formula, space group, functional, remark, result
RuCoPdSi6, P3m1, PET-OMat-S (machine-learned potential), -, bulk modulus 147 GPa
GeBi2Ga2Se7, P-3m1, LDA, doubtful: it includes the strain energy of another functional's geometry, formation enthalpy -0.30 eV per atom
ordered In2S1.5Se1.5, P2/m, r2SCAN+D3(BJ), -, shortest bond length from In to its first coordination sphere 2.525 Å; maximum distance from In to its first-shell neighbors 2.910 Å
GeBi3SbS7, P3m1, LDA, -, formation enthalpy -0.40 eV per atom